First-principles data

Crystal & Symmetry & Case & Functional & Remark & Result \\
\hline
neutral complex [ZnI2(H2O)2] in water & - & tetrahedral, singlet & B3LYP-D4/C-PCM with no outer waters & - & highest harmonic vibrational frequency 3805 cm-1 \\
alpha-Al2O3 & R-3c & platinum interstitial, charge +1, spin 1/2, about C1 symmetry, nucleus: O with 4 Al at 1.91 to 2.06 Å and 1 Pt at 2.23 Å, 2.23 Å from the atom with the most spin & HSE06 & - & smallest-magnitude principal value of the ¹⁷O hyperfine tensor -51.2 MHz; ¹⁷O HFC principal value A_ii (second largest in magnitude) -51.2 MHz; principal component of A(¹⁷O) with the largest absolute value -93.4 MHz; core spin-polarisation contribution to A_iso(¹⁷O) 10.8 MHz \\
Zr diffusion along the coincidence interface of Cu(111) with C-terminated 3C-SiC(-1-1-1) & - & matched at 13:9 surface cells, rotated by 13.9°, SiC strained by -1.4% and -1.4% & r2SCAN & this method missed its lab check; an idealized interface & relative energy of substitutional Zr, referenced to the most stable Zr state there 0.00 eV; substitutional zirconium–copper vacancy pair energy relative to the most stable zirconium state there 0.04 eV \\
SiO2 on Si3N4 & - & N vacancy (charge +1; 6.2 Å into the amorphous Si3N4 from the interface; nearest its centre are Si at 1.6 Å, Si at 1.7 Å and N at 2.4 Å) in a stack & PBEsol on HSE06 geometries & atoms' shifts narrowly missed their lab check; one small model of the interface & initial-state N 1s BE with the defect minus that without it, for one atom 3.3 Å from the defect center 0.47 eV; initial-state Si 2p BE with the defect minus that without it, for one atom 3.5 Å from the defect center 0.43 eV; initial-state N 1s BE with the defect minus that without it, for one atom 3.5 Å from the defect center 0.31 eV \\
clean (101)-oriented anatase-type TiO2 surface & - & surface Ti atom (bonded to 5 O, and to O of the adsorbate; 0.7 Å below the adsorbate-free surface's top heavy atom) beside intact adsorbed H2O, coverage 0.86 per nm² & HSE06 ΔSCF on r²SCAN+rVV10 geometries & less sure for a transition metal in a compound & Ti 2p3/2 CLS relative to the substrate component 0.05 eV \\
rhombohedral BaTiO3 & R3m & ruthenium dopant on a barium site, with the pure elements as reservoirs & HSE06 & a hybrid suits this metal reservoir poorly; not checked against measurements & defect formation energy ΔH_D,q (q = -3, E_F = E_V) 18.24 eV \\
Cl substituting for Co at the coincidence interface of B20 CoSi(001) with Ru(0001) & - & one solute atom per 0.96 nm², matched at 5:15 surface cells, rotated by 11.6°, Ru strained by 2.5% and -1.4% & r2SCAN & this method missed its lab check; an idealized interface, with no sites tried inside the Ru; r2SCAN probably overstates its magnetism; may not be fully relaxed; the host has moments that may be an artifact; the interface was relaxed in a higher electronic state; the conductor would break within itself first & solute-induced change in the work of separation per solute atom in the Rice-Wang model, solute on the Ru side after fracture (negative = embrittling) -5.09 eV; change in work of separation per unit area (solute on the Ru fracture surface) -0.85 J/m^2 \\
intergranular diffusion of oxygen along the Σ3(112)[1-10] symmetrical tilt boundary of bcc niobium & - & - & RPBE & the same calculation in r2SCAN missed its lab check & segregation energy from the Nb lattice interior, most stable bulk site as reference (negative = stable segregation) -0.24 eV \\
metathesis reaction GaH(C2H5)2 + SiH4 → GaH2(C2H5) + SiH3CH2CH3 in the gas phase & - & - & transition-state theory with Eckart tunneling on PBE0-D3(BJ)//ωB97X-D3(BJ) & not checked against measurements & log10 k at 100 °C (high-pressure limit, k in cm³ molecule⁻¹ s⁻¹) -28.4; log10 k at 200 °C (high-pressure limit, k in cm³ molecule⁻¹ s⁻¹) -25.3; log10 k at 300 °C (high-pressure limit, k in cm³ molecule⁻¹ s⁻¹) -23.3; log10 k at 400 °C (high-pressure limit, k in cm³ molecule⁻¹ s⁻¹) -21.9 \\
clean (100) surface of germanium with p(2×2) ordering of buckled dimers & - & Al atom (in C4H10AlO; bonded to O and C, and to 2 Ge of the surface) of the adsorbed product of the step AlMe2(OiPr) → AlMe(OiPr)* + Me*, coverage 0.78 per nm² & r²SCAN on r²SCAN+rVV10 geometries & the product may have lower forms & Bader effective charge of aluminum in the ground state 2.15 e; net Bader charge of the core-ionized aluminum atom, core-hole charge included 1.48 e; Bader electron gain ΔN of the adsorbate in response to core ionization (overestimates the transferred charge) 1.29 \\
Cu diffusion along the Σ9 (221)[1-10] symmetric tilt grain boundary in fcc Ir & - & - & r2SCAN & this method missed its lab check & segregation energy from the Ir lattice interior, most stable bulk site as reference (negative = stable segregation) -0.21 eV \\
SiH3Cl adsorbate on a CoSi(100) slab with Co/Si termination and 1.9 preadsorbed C5H5 per nm² & - & 1.56 nm² cell & RPBE//rev-vdW-DF2 & the same calculation in rev-vdW-DF2 missed its lab check on clean surfaces; it may split as it lands & E_ad (negative = bound) -0.72 eV \\